Calculated properties

We ran LDA on BaNiO₂ (Cmcm) (biaxially strained by +2.4% in the (100) plane) and found that its calculated band gap is 0.3 eV. We ran LDA on Ba₂BiOPZn₂ (Cm) and found that its calculated band gap is 0.2 eV. We ran PET-OMAD-S (machine-learned potential) on C₂HfV₂ (R-3m) (under uniaxial strain of -1.5% in the [11-20] direction) and found that its volume is 11 Å³ per atom. When Mg₂STe (I-42d) is calculated with LDA, the mean electron mass is 0.19 electron masses. We ran HSE06+D3(BJ) on Mo₃Se₆TaTe₂ (P3m1) (remark: doubtful: it includes the strain energy of another functional's geometry) and found that its energy of formation is -0.6 eV per atom. When Nb₃Se₁₀V (Pm) (biaxially strained by +1% in the (001) plane) is calculated with r2SCAN+D3(BJ), the longest distance from Nb to its first shell of neighbours is 2.873 Å and the strain normal to the (001) plane is -1.305 %. When Al₄As₄InSb (R3m) (biaxially strained by +1% in the (0001) plane) is calculated with MACE-MPA-0 (machine-learned potential), the volume is 26 Å³ per atom. We ran SevenNet-l3i5 (machine-learned potential) on Nb₃O₈V (Pmmm) and found that its volume is 12 Å³ per atom.